DFT results

Q: What does rev-vdW-DF2 give for (CH₃)₂NNH₂ adsorbed on the Ir(111) surface precovered with 9.7 × 10^14 F atoms/cm² (surface cell area 1.03 nm²) (remark: this method missed its lab check on clean surfaces)?
A: The E_ads (negative if bound) is -3.81 eV and the change in E_ads with respect to the pristine surface (positive = less strongly bound) is -1.96 eV.

Q: What does optB88-vdW//rev-vdW-DF2 give for CH2CCO adsorbed on Rh(111) (remark: the same calculation in rev-vdW-DF2 missed its lab check)?
A: The E_ads (negative if bound) is -2.99 eV and the formation energy taking CH₄(g), H₂O(g) and H₂(g) as reference states is 3.45 eV.

Q: What does RPBE-D3//r2SCAN+rVV10 give for atomic F adsorbed on fluorinated wurtzite ZnO(0001), with 5.6 bridging F per nm² (coverage of 0.92 nm⁻²) (remark: not checked against measurements; a self-trapped state could be lower; the gap nearly closes, so it's sensitive to the cell and method; the slab has an unscreened polarization field)?
A: The adsorption energy E_ads (negative = exothermic) is -2.68 eV and the adsorption energy relative to ½ F₂ is -1.70 eV.

Q: What does optB88-vdW//rev-vdW-DF2 give for BCl₃/Cu(111) (remark: the same calculation in rev-vdW-DF2 missed its lab check)?
A: The E_ads (negative if bound) is -0.40 eV and the formation energy taking HCl(g), BH₃(g) and H₂(g) as reference states is -2.83 eV.

Task: estimate the ωB97M-V//r2SCAN+rVV10 result for Sn(NMe2)4 adsorbed on bare Si0.5Ge0.5(100), with buckled dimers (p(2×2)) (undissociated, 0.82 molecules/nm²) (remark: the same calculation in r2SCAN+rVV10 missed its lab check; one random arrangement of the alloy; at best metastable, as a reacted form is lower in r2SCAN+rVV10).
Answer: adsorption energy E_ads (negative = exothermic) -1.95 eV

Q: What does RPA@PBEsol//r2SCAN+rVV10 give for SiMe3(NMe2) adsorbed on bare α-quartz SiO2(0001), closed by siloxane bridges (coverage 0.70 per nm², intact) (remark: not checked against measurements)?
A: The adsorption energy E_ads (negative = exothermic) is -0.35 eV.

Task: estimate the RPBE//rev-vdW-DF2 result for SiH₃Cl on Si-terminated C54 TiSi₂(111) with 8.8 preadsorbed Si atoms per nm² (surface cell area 1.36 nm²) (remark: the same calculation in rev-vdW-DF2 missed its lab check on clean surfaces).
Answer: E_ads (negative if bound) 0.18 eV

Task: estimate the HSE06-D3//r2SCAN+rVV10 result for NH₂ adsorbed on fluorinated rutile SnO₂(110) with 4.7 terminal and 4.7 bridging F per nm² (undissociated, 0.78 molecules/nm²) (remark: not checked against measurements; depends on the slab's thickness).
Answer: adsorption energy E_ads (negative = exothermic) -0.83 eV

Q: What does optB88-vdW//rev-vdW-DF2 give for HN(CH₃)₂ on Ni-terminated δ-Ni₂Si(100), axes b < a < c (remark: the same calculation in rev-vdW-DF2 missed its lab check)?
A: The E_ads (negative if bound) is -1.56 eV and the formation energy taking CH₄(g), NH₃(g) and H₂(g) as reference states is 0.32 eV.

Q: What does r2SCAN+rVV10//rev-vdW-DF2 give for AlH2Br adsorbed on Mo(110) (remark: the same calculation in rev-vdW-DF2 missed its lab check; some starts fell apart, so it may be short-lived)?
A: The E_ads (negative if bound) is -3.49 eV and the formation energy referenced to solid Al and gas-phase HBr and H₂ is -3.59 eV.

Q: What does rev-vdW-DF2//r2SCAN+rVV10 give for WCl₆ on hydroxylated α-Al₂O₃(0001) with 15.3 bridging OH per nm² (undissociated, 0.73 molecules/nm²) (remark: not checked against measurements; the gap nearly closes, so it's sensitive to the cell and method)?
A: The adsorption energy E_ads (negative = exothermic) is -0.50 eV.

Q: What does optB88-vdW//rev-vdW-DF2 give for cyclo-CH₂CH₂CH₂CHCH_ads at the Ru(0001) surface (remark: the same calculation in rev-vdW-DF2 missed its lab check)?
A: The E_ads (negative if bound) is -1.40 eV and the ΔE_form (ref. CH₄(g) and H₂(g)) is 3.40 eV.

Task: estimate the optB88-vdW//rev-vdW-DF2 result for MoO₂Br on the Si-terminated tetragonal MoSi₂(112) surface at an initial O coverage of 12.1 atoms/nm² (surface cell area 1.24 nm²) (remark: the same calculation in rev-vdW-DF2 missed its lab check on clean surfaces; the surface itself rearranges; the layer has a lower arrangement that the search missed; may include a further rebuilding of the surface).
Answer: E_ads (negative if bound) -2.79 eV and change in E_ads with respect to the pristine surface (positive = less strongly bound) 2.06 eV

Q: What does rev-vdW-DF2//r2SCAN+rVV10 give for BuNH2 adsorbed on amorphous HfO2 with 6.7 OH per nm² (undissociated, 0.84 molecules/nm²) (remark: not checked against measurements; one small patch, and a learned potential made the glass)?
A: The adsorption energy E_ads (negative = exothermic) is -1.31 eV.

Task: estimate the vdW-DF2 result for RuCp2 adsorbed on bare cubic TaN(100), distorted (coverage 0.65 per nm², intact) (remark: the same calculation in r2SCAN+rVV10 missed its lab check; the thin slab distorts; the surface is metastable, as it has a lower form).
Answer: adsorption energy E_ads (negative = exothermic) -0.56 eV

Q: What does r2SCAN+rVV10//rev-vdW-DF2 give for adsorbed CO on CoSi(100) (mixed Co/Si termination, SiCl precoverage 9.4 nm⁻²) (surface cell area 1.17 nm²) (remark: the same calculation in rev-vdW-DF2 missed its lab check on clean surfaces; the layer rearranges into a higher form than its reference, and a lower one may exist; the slab's lower magnetic state isn't used)?
A: The E_ads (negative if bound) is -0.26 eV and the change in E_ads with respect to the pristine surface (positive = less strongly bound) is 2.01 eV.

Task: estimate the rev-vdW-DF2//r2SCAN+rVV10 result for MeOH adsorbed on β-Si3N4(0001) with 6.0 OH and 6.0 NH per nm² (undissociated, 0.67 molecules/nm²) (remark: not checked against measurements; the surface is metastable, as it has a lower form).
Answer: adsorption energy E_ads (negative = exothermic) -0.67 eV

Q: What does HSE06-D3//r2SCAN+rVV10 give for AlMe2(OiPr) adsorbed on a free monolayer of MoS2, with one top S in 16 missing (undissociated, 0.72 molecules/nm²) (remark: not checked against measurements; counts from the monomer, though the vapour can be largely dimers)?
A: The adsorption energy E_ads (negative = exothermic) is -1.04 eV.

Q: What does r2SCAN+rVV10//rev-vdW-DF2 give for the ring species CH₂CH₂CH₂CH₂CH₂ adsorbed on TiSi(210) with Si as the outermost layer (b axis shortest, a axis longest) (remark: the same calculation in rev-vdW-DF2 missed its lab check)?
A: The E_ads (negative if bound) is -0.56 eV and the ΔE_form (ref. CH₄(g) and H₂(g)) is 3.37 eV.

Task: estimate the rev-vdW-DF2//r2SCAN+rVV10 result for acetic acid adsorbed on GaN(0001), with NH2 on three in four of the top Ga atoms and NH3 on the rest (undissociated, 0.95 molecules/nm²) (remark: not checked against measurements; the slab has an unscreened polarization field; at best metastable, as a reacted form is lower in r2SCAN+rVV10).
Answer: adsorption energy E_ads (negative = exothermic) -0.55 eV

Task: estimate the ωB97M-V//r2SCAN+rVV10 result for HF on the bare In₂O₃(111) surface, bixbyite structure (undissociated, 0.56 molecules/nm²) (remark: not checked against measurements; at best metastable, as a reacted form is lower in r2SCAN+rVV10).
Answer: adsorption energy E_ads (negative = exothermic) -0.28 eV

Q: What does RPBE//rev-vdW-DF2 give for CH₃OH* on Si-terminated t-WSi₂(112) (remark: the same calculation in rev-vdW-DF2 missed its lab check)?
A: The E_ads (negative if bound) is -0.21 eV and the formation energy taking CH₄(g), H₂O(g) and H₂(g) as reference states is 1.08 eV.

Q: What does ωB97M-V//r2SCAN+rVV10 give for clean InP(110) with adsorbed SiF₄ (undissociated, 0.68 molecules/nm²) (remark: the same calculation in r2SCAN+rVV10 missed its lab check)?
A: The adsorption energy E_ads (negative = exothermic) is -0.48 eV.

Task: estimate the RPBE-D3//r2SCAN+rVV10 result for MoO₂Cl₂ on bare alpha-MoO₃(010) (undissociated, 0.77 molecules/nm²) (remark: not checked against measurements).
Answer: adsorption energy E_ads (negative = exothermic) -0.41 eV